Hg2BiCl (R3m) was studied in DFT (PBEsol), where its DOS near E_F (about ±0.2 eV) equals 0.203 states/eV per atom. Au1 Gd1 In1 (P-62m, no. 189) was studied in DFT (PBEsol) (remark: doubtful), where its DOS near E_F (about ±0.2 eV) equals 0.504 states/eV per atom and its spin polarization near the Fermi level equals -24.51 %. CdMgTe2 (P4/mmm) was studied in DFT (PBE), where its DOS near E_F (about ±0.2 eV) equals 0.250 states/eV per atom and its average electron speed at the Fermi level equals 3.868 10⁵ m/s. Within DFT (PBEsol), Hf4 Si5 W1 (R-3m, no. 166) (at 9 GPa) is found to have a DOS near E_F (about ±0.2 eV) of 0.316 states/eV per atom. Fe2CoAu (P4/mmm) was studied in DFT (PBE), where its DOS near E_F (about ±0.2 eV) equals 0.973 states/eV per atom, its average electron speed at the Fermi level equals 2.790 10⁵ m/s, its spin polarization near the Fermi level equals -68.34 % and its largest atomic spin magnetic moment equals 2.722 μ_B. FeB-type YNi (Pnma, no. 62) (+3.38% shear strain between [010] and [001]) was studied in DFT (PBEsol), where its DOS near E_F (about ±0.2 eV) equals 0.760 states/eV per atom. Within RPBE, titanium aluminide (P4/nmm, no. 129) (+3% uniaxial strain along [110]) is found to have a DOS near E_F (about ±0.2 eV) of 1.006 states/eV per atom and a σ (uniaxial, tension positive) of 1.695 GPa. ZrWC2 (Pmm2) (-3% uniaxial strain along [001], other dimensions held) was studied in WC, where its DOS near E_F (about ±0.2 eV) equals 0.721 states/eV per atom and its average electron speed at the Fermi level equals 3.086 10⁵ m/s. C49 zirconium disilicide was studied in r2SCAN+rVV10, where its DOS near E_F (about ±0.2 eV) equals 0.207 states/eV per atom. Se6 Sn1 W1 Zr1 (P3m1, no. 156) was studied in DFT (PBE), where its DOS near E_F (about ±0.2 eV) equals 0.239 states/eV per atom. Within rev-vdW-DF2, Pd1 Pt1 S1 Te1 (R3m, no. 160) is found to have a DOS near E_F (about ±0.2 eV) of 0.560 states/eV per atom and an average electron speed at the Fermi level of 5.540 10⁵ m/s. Within r2SCAN meta-GGA, Al4 Cu1 (Ccce, no. 68) (at 2.5 GPa) is found to have a DOS near E_F (about ±0.2 eV) of 0.293 states/eV per atom. Within DFT (PBEsol), Li2 Mg1 (Fd-3m, no. 227) (+2% biaxial strain in the (001) plane) is found to have a DOS near E_F (about ±0.2 eV) of 0.527 states/eV per atom, a strain energy per atom of 1.977 meV/atom and a direction-averaged in-plane stress σ_ip (positive for tension) of 0.733 GPa. L12 TaIr3 (+1.5% biaxial strain in the (001) plane) was studied in r2SCAN meta-GGA, where its DOS near E_F (about ±0.2 eV) equals 0.327 states/eV per atom, its average electron speed at the Fermi level equals 6.444 10⁵ m/s, its strain energy per atom equals 12.21 meV/atom and its direction-averaged in-plane stress σ_ip (positive for tension) equals 8.573 GPa. Nb1 W5 (Cmmm, no. 65) (at 3 GPa) was studied in DFT-LDA, where its DOS near E_F (about ±0.2 eV) equals 0.424 states/eV per atom. As1 Ca2 In2 Sb1 (P4mm, no. 99) (on the lattice of Hg2Ca2AsSb) was studied in r2SCAN meta-GGA, where its DOS near E_F (about ±0.2 eV) equals 0.544 states/eV per atom. Within r2SCAN meta-GGA, a sheet of TaMoO4 (+1.5% biaxial strain in its plane) is found to have a DOS near E_F (about ±0.2 eV) of 0.266 states/eV per atom. Ge3 Si5 Sn2 (R3m, no. 160) (+1.5% biaxial strain in the (0001) plane) was studied in DFT (PBEsol), where its DOS near E_F (about ±0.2 eV) equals 0.046 states/eV per atom. CuAl (R-3m) was studied in DFT (PBE), where its DOS near E_F (about ±0.2 eV) equals 0.347 states/eV per atom. ZrTiCo2Si4 (Pm) (+3% biaxial strain in the (100) plane) was studied in r2SCAN meta-GGA, where its DOS near E_F (about ±0.2 eV) equals 0.515 states/eV per atom, its strain energy per atom equals 22.50 meV/atom and its direction-averaged in-plane stress σ_ip (positive for tension) equals 8.473 GPa. Ba2 O6 Ru1 Ti1 (P4/mmm, no. 123) (at 6 GPa) was studied in r2SCAN meta-GGA, where its DOS near E_F (about ±0.2 eV) equals 0.141 states/eV per atom and its spin polarization near the Fermi level equals -78.19 %. Within DFT-LDA, C54-titanium disilicide (+1% uniaxial strain along [001]) is found to have a DOS near E_F (about ±0.2 eV) of 0.370 states/eV per atom. La1 Li1 P2 Pb1 (Pmmm, no. 47) (-1.5% biaxial strain in the (001) plane) was studied in vdW-DF-cx, where its DOS near E_F (about ±0.2 eV) equals 0.286 states/eV per atom and its direction-averaged in-plane stress σ_ip (positive for tension) equals -2.380 GPa. Within DFT (PBEsol), Al2 Co1 Ni2 (Imm2, no. 44) is found to have a DOS near E_F (about ±0.2 eV) of 0.936 states/eV per atom. Experimentally, Mo (Im-3m) has a shear modulus of 121 GPa (bcc), a Young's modulus of 324 GPa (wire), a C11 of 455 GPa (single crystal) and a C12 of 172 GPa (cubic, single crystal, 298 K, adiabatic). body-centered cubic molybdenum was studied in DFT (PBEsol), where its DOS near E_F (about ±0.2 eV) equals 0.622 states/eV per atom, its average electron speed at the Fermi level equals 8.048 10⁵ m/s, its polycrystalline shear modulus in the Voigt-Reuss-Hill approximation equals 128.8 GPa, its Young's modulus E in the Hill approximation equals 335.2 GPa, its elastic stiffness coefficient c11 equals 497.8 GPa and its elastic stiffness coefficient c12 equals 171.6 GPa. Within r2SCAN meta-GGA, Ge1 Pd3 Y1 (P4mm, no. 99) (+1% biaxial strain in the (001) plane) is found to have a DOS near E_F (about ±0.2 eV) of 0.530 states/eV per atom, a strain energy per atom of 1.292 meV/atom and a direction-averaged in-plane stress σ_ip (positive for tension) of 1.100 GPa. La2Sb (I4/mmm) (+0.8% biaxial strain in the (001) plane) was studied in DFT (PBEsol), where its DOS near E_F (about ±0.2 eV) equals 1.351 states/eV per atom, its strain energy per atom equals 1.130 meV/atom and its direction-averaged in-plane stress σ_ip (positive for tension) equals 0.807 GPa. Au1 Ni5 Sn2 (Amm2, no. 38) (-4.5% uniaxial strain along [010], other dimensions held) was studied in DFT (PBE), where its DOS near E_F (about ±0.2 eV) equals 0.520 states/eV per atom. Within DFT (PBEsol), Se5 Ta1 V1 (Pm, no. 6) is found to have a DOS near E_F (about ±0.2 eV) of 0.722 states/eV per atom, a spin polarization near the Fermi level of 37.67 % and a largest atomic spin magnetic moment of 0.956 μ_B. As3 Fe2 Mn3 Ru1 (Amm2, no. 38) (+0.8% uniaxial strain along [100]) was studied in DFT (PBE), where its DOS near E_F (about ±0.2 eV) equals 0.442 states/eV per atom, its spin polarization near the Fermi level equals -44.79 %, its largest atomic spin magnetic moment equals 3.164 μ_B, its strain energy per atom equals 0.198 meV/atom and its σ (uniaxial, tension positive) equals 0.637 GPa. An ultrathin sheet of S1 Se1 W1 (on the lattice of SnSSe) was studied in DFT (PBEsol) (remark: doubtful), where its DOS near E_F (about ±0.2 eV) equals 0.554 states/eV per atom. C2 Ge1 Sn3 (I-4m2, no. 119) (-0.75% uniaxial strain along [110]) was studied in DFT (PBEsol), where its DOS near E_F (about ±0.2 eV) equals 0.123 states/eV per atom, its strain energy per atom equals 0.335 meV/atom and its σ (uniaxial, tension positive) equals -0.728 GPa.